DFT results

Task: estimate the r2SCAN ΔSCF on r2SCAN+rVV10 geometries result for an N atom (in C6H8N, which has no bond to the surface; bonded to 3 H and C; donating 3 H bonds to O) of reacted aniline (turned into C6H8N (with H from the slab, with no bond to the surface)) on hydroxylated α-Al2O3(0001), with 5.1 terminal OH and 5.1 bridging OH per nm² (coverage 0.73 per nm²) (remark: other products may be lower).
Answer: core-level N 1s binding energy (from the vacuum level of the adsorbate-free surface, calibrated to one measured line) 406.85 eV

Q: What does PBEsol ΔSCF on r2SCAN+rVV10 geometries give for an N atom (in a molecule with no bond to the surface; bonded to H, N and C; donating an H bond to N) of intact adsorbed benzotriazole on (0001)-oriented β-Si3N4 with surface concentrations of 6.0 × 10¹⁴ NH2/cm² and 6.0 × 10¹⁴ NH/cm² (θ = 0.67 nm⁻²) (remark: its lab check passed, but had no case like this)?
A: The core-level N 1s binding energy (from the vacuum level of the adsorbate-free surface, calibrated to one measured line) is 404.68 eV and the core-level N 1s binding-energy shift (relative to the substrate's own line) is 4.13 eV.

Q: What does RPBE ΔSCF on r2SCAN+rVV10 geometries give for an N atom (bonded to C and W, and to Ta of the surface) of intact adsorbed W(NtBu)2(NMe2)2 on TaN(100) (cubic, clean, distorted) (θ = 0.65 nm⁻²) (remark: its lab check passed, but had no case like this; the thin slab distorts; the surface is metastable, as it has a lower form; the slab is probably too thin, so it may be 0.4 eV off; at best metastable, as a reacted form is lower; a bond of the surface opens)?
A: The core-level N 1s binding energy (from the Fermi level, calibrated to one measured line) is 397.65 eV and the core-level N 1s binding-energy shift (relative to the substrate's own line) is -0.80 eV.

Q: What does PBEsol ΔSCF on r2SCAN+rVV10 geometries give for an N atom (in NH2; bonded to 2 H, and to 3 Ti of the surface) of the adsorbed product of the step NH3 → NH2* + H* (NH3 dissociates at a bond to H) on clean (0001) surface of titanium (θ = 0.84 nm⁻²) (remark: its lab check passed, but had no case like this; the product may have lower forms)?
A: The core-level N 1s binding energy (from the Fermi level, calibrated to one measured line) is 398.54 eV.

Q: What does HSE06 ΔSCF on r2SCAN+rVV10 geometries give for an N atom (bonded to 2 C and Sn; one of 2 alike) of intact adsorbed Sn(NMe2)4 on dried amorphous SiO2, with strained, exposed Si and 1.4 free OH per nm² (coverage 0.69 per nm²) (remark: its lab check passed, but had no case like this; one small patch, and a learned potential made the glass; the surface is metastable, as it has a lower form)?
A: The core-level N 1s binding energy (from the vacuum level of the adsorbate-free surface, calibrated to one measured line) is 404.41 eV.

Task: estimate the HSE06 ΔSCF on r2SCAN+rVV10 geometries result for an N atom (in C12H33HfN4; bonded to 2 C and Hf, and to Ga of the surface) of reacted Hf(NEtMe)4 (turned into C12H33HfN4 (with H from the slab, on Ga and O)) on non-crystalline InGaZnO4 carrying 6.9 OH per nm² of surface (θ = 0.43 nm⁻²) (remark: its lab check passed, but had no case like this; one small patch, and a learned potential made the glass; the surface is metastable, as it has a lower form; other products may be lower).
Answer: core-level N 1s binding energy (from the vacuum level of the adsorbate-free surface, calibrated to one measured line) 403.27 eV

Task: estimate the PBEsol ΔSCF on r2SCAN+rVV10 geometries result for an N atom (in NH2; bonded to 2 H, and to 2 Cu of the surface; one of 2 alike) of the adsorbed product of the step N2H4 → NH2* + NH2* (N2H4 dissociates at its N-N bond) on clean (110) surface of copper (θ = 0.93 nm⁻²) (remark: the product may have lower forms).
Answer: core-level N 1s binding energy (from the Fermi level, calibrated to one measured line) 397.80 eV

Task: estimate the RPBE ΔSCF on r2SCAN+rVV10 geometries result for an N atom (in C3H10NSi; bonded to H and Si, and to Si of the surface) of reacted SiMe3(NHSiMe3) (split into C3H9Si (on Si) and C3H10NSi (on Si)) on clean NiSi(010) slab (Miller indices referred to the Pnma cell with b shortest) (θ = 0.44 nm⁻²) (remark: its lab check passed, but had no case like this; the thin slab distorts; the surface is metastable, as it has a lower form; other products may be lower).
Answer: core-level N 1s binding energy (from the Fermi level, calibrated to one measured line) 397.24 eV

Task: estimate the r2SCAN ΔSCF on r2SCAN+rVV10 geometries result for an N atom (in C8H24HfN4; bonded to 2 C and Hf, and to Si of the surface) of reacted Hf(NMe2)4 (turned into C8H24ClHfN4 (with Cl from the slab, on Si)) on Si0.5Ge0.5(100)-(2×1):Cl with one Cl per dimer atom (θ = 0.82 nm⁻²) (remark: its lab check passed, but had no case like this; one random arrangement of the alloy; other products may be lower).
Answer: core-level N 1s binding energy (from the vacuum level of the adsorbate-free surface, calibrated to one measured line) 404.45 eV

Q: What does PBEsol ΔSCF on r2SCAN+rVV10 geometries give for a surface N atom (bonded to 5 Ti, and to Si of the adsorbate; level with the adsorbate-free surface's top heavy atom) beside intact adsorbed SiH2 on TiN(100) (clean surface) (θ = 0.86 nm⁻²) (remark: its lab check passed, but had no case like this)?
A: The core-level N 1s binding energy (from the Fermi level, calibrated to one measured line) is 397.70 eV and the core-level N 1s binding-energy shift (relative to the substrate's own line) is 0.26 eV.

Q: What does r2SCAN ΔSCF on r2SCAN+rVV10 geometries give for a surface N atom (bonded to 3 Al, and to Si of the adsorbate; 0.1 Å above the adsorbate-free surface's top heavy atom) beside intact adsorbed SiHCl3 on AlN(10-10) (clean surface) (θ = 1.08 nm⁻²) (remark: its lab check passed, but had no case like this; partly dissociated, with a bond stretched by over 18%; at best metastable, as a reacted form is lower)?
A: The core-level N 1s binding energy (from the vacuum level of the adsorbate-free surface, calibrated to one measured line) is 402.27 eV, the core-level N 1s binding-energy shift (relative to the substrate's own line) is 1.16 eV, the initial-state part of the N 1s shift (relative to the substrate's own line) is 0.96 eV and the final-state (screening) part of the N 1s shift (relative to the substrate's own line) is 0.20 eV.

Task: estimate the PBEsol ΔSCF on r2SCAN+rVV10 geometries result for an N atom (bonded to 2 C and Mo, and to Hf of the surface; one of 2 alike) of intact adsorbed Mo(NtBu)2(NMe2)2 on hydroxylated (-111) face of monoclinic-phase HfO2 bearing 2.3 terminal and 2.3 bridging OH groups per square nanometer (θ = 0.57 nm⁻²) (remark: its lab check passed, but had no case like this).
Answer: core-level N 1s binding energy (from the vacuum level of the adsorbate-free surface, calibrated to one measured line) 402.98 eV

Task: estimate the PBEsol ΔSCF on r2SCAN+rVV10 geometries result for an N atom (bonded to H, C and Si) of intact adsorbed SiH2(NHtBu)2 on bare (001) surface of C54-TiSi2 (θ = 0.64 nm⁻²) (remark: its lab check passed, but had no case like this; the thin slab distorts; the surface is metastable, as it has a lower form; at best metastable, as a reacted form is lower).
Answer: core-level N 1s binding energy (from the Fermi level, calibrated to one measured line) 398.65 eV

Task: estimate the PBEsol ΔSCF on r2SCAN geometries result for an added N atom (bonded to 1 Ta at 1.85 Å and 2 Hf at 2.14 to 2.19 Å; 2.1 Å into the amorphous HfO2 from the electrode's outer plane) at N on O's site (2.1 Å into the amorphous HfO2 from the electrode's outer plane) in a stack of TaN(001)/a-HfO2/TaN(001) stack with 4.8 extra O atoms per nm² (remark: atoms' shifts narrowly missed their lab check; one small model of the interface; the stack has a lower, rebuilt form; includes a wider rearrangement of the stack).
Answer: core-level N 1s binding energy (from the Fermi level, calibrated to one measured line) 396.50 eV, core-level N 1s binding-energy shift (relative to the mean line inside the electrode without the defect) -1.80 eV, initial-state part of the N 1s shift (relative to the mean line inside the electrode without the defect) -1.95 eV and final-state (screening) part of the N 1s shift (relative to the mean line inside the electrode without the defect) 0.15 eV

Task: estimate the LAK ΔSCF on r2SCAN geometries result for an N atom (bonded to 6 Ti at 2.09 to 2.24 Å; 2.9 Å from the defect's centre; 4.4 Å into the electrode from the electrode's other outer plane) at O on N's site (4.4 Å into the electrode from the electrode's outer plane) in a stack of metal-insulator-metal stack of monoclinic (010) HfO2 with (001) TiN electrodes and an additional oxygen dose of 7.5 × 10¹⁴ atoms/cm² (remark: atoms' shifts narrowly missed their lab check; one small model of the interface).
Answer: core-level N 1s binding energy (from the Fermi level, calibrated to one measured line) 396.87 eV and core-level N 1s binding-energy shift (relative to the mean line inside the electrode without the defect) -0.13 eV

Task: estimate the HSE06 ΔSCF on r2SCAN+rVV10 geometries result for an N atom (bonded to 2 C and Hf, and to Ti of the surface) of intact adsorbed HfCp(NMe2)3 on surface-hydroxylated anatase TiO2(001) (4.7 OH_t/nm²) (θ = 0.78 nm⁻²) (remark: its lab check passed, but had no case like this; the real surface's full reconstruction is left out; at best metastable, as a reacted form is lower).
Answer: core-level N 1s binding energy (from the vacuum level of the adsorbate-free surface, calibrated to one measured line) 403.93 eV

Q: What does HSE06 ΔSCF on r2SCAN+rVV10 geometries give for an N atom (in C2H6N; bonded to 2 C, and to Si of the surface) of reacted Ta(NMe2)5 (split into C8H24FN4Ta (with F from the slab, with no bond to the surface) and C2H6N (on Si)) on Si(100)-(2×1), with one F on each dimer atom (coverage 0.85 per nm²) (remark: its lab check passed, but had no case like this; other products may be lower)?
A: The core-level N 1s binding energy (from the vacuum level of the adsorbate-free surface, calibrated to one measured line) is 404.08 eV.

Task: estimate the HSE06 ΔSCF on r2SCAN+rVV10 geometries result for a surface N atom (bonded to H and 3 Ga; level with the adsorbate-free surface's top heavy atom) beside reacted H2O2 (split into HO2 (on Ga) and H (on N)) on GaN(10-10) (clean surface) (θ = 1.01 nm⁻²) (remark: its lab check passed, but had no case like this; other products may be lower).
Answer: core-level N 1s binding energy (from the vacuum level of the adsorbate-free surface, calibrated to one measured line) 402.74 eV and core-level N 1s binding-energy shift (relative to the substrate's own line) 0.95 eV

Q: What does PBEsol ΔSCF on r2SCAN+rVV10 geometries give for an N atom (in C8H24N4Ta; bonded to 2 C and Ta; N-C 1.45 to 1.46 Å, N-Ta 2.04 Å) of the adsorbed product of the step Ta(NMe2)5 → Ta(NMe2)4* + NMe2* on clean Ge(100)-p(2×2) surface with asymmetric dimers (θ = 0.78 nm⁻²) (remark: its lab check passed, but had no case like this; the product may have lower forms)?
A: The core-level N 1s binding energy (from the vacuum level of the adsorbate-free surface, calibrated to one measured line) is 403.38 eV.

Q: What does LAK ΔSCF on r2SCAN geometries give for an added N atom (bonded to 4 W at 1.93 to 2.20 Å; in the electrode's outer plane that the polarization points towards) at N on O's site (in the electrode's outer plane that the polarization points towards) in a stack of orthorhombic Hf0.5Zr0.5O2 capacitor with W(001) electrodes and 6.0 excess oxygen atoms per nm² (remark: atoms' shifts narrowly missed their lab check; one small model of the interface; the stack has a lower, rebuilt form; includes a wider rearrangement of the stack; atoms move off their sites; the oxide's binding energies are probably too high)?
A: The core-level N 1s binding energy (from the Fermi level, calibrated to one measured line) is 397.41 eV.

Q: What does HSE06 ΔSCF give for an added N atom (bonded to 2 In at 2.08 to 2.11 Å and 2 Hf at 2.12 to 2.20 Å; 0.3 Å into the amorphous In2O3 from the interface) at an O vacancy with 2 N in place of 2 O beside it (charge +2; 0.6 Å into the amorphous In2O3 from the interface) in a stack of a-HfO2-coated a-In2O3 (remark: atoms' shifts narrowly missed their lab check; one small model of the interface; includes a wider rearrangement of the stack)?
A: The core-level N 1s binding energy (from the valence band maximum of amorphous In2O3, calibrated to one measured line) is 393.66 eV.

Task: estimate the PBEsol ΔSCF on r2SCAN+rVV10 geometries result for an N atom (bonded to 2 C and Zr; one of 2 alike) of intact adsorbed Zr(NMe2)4 on clean (111) surface of aluminum (θ = 0.91 nm⁻²) (remark: its lab check passed, but had no case like this; the hole is probably overscreened in this small cell; a charge-transfer final state, so the main line may lie higher).
Answer: core-level N 1s binding energy (from the Fermi level, calibrated to one measured line) 398.61 eV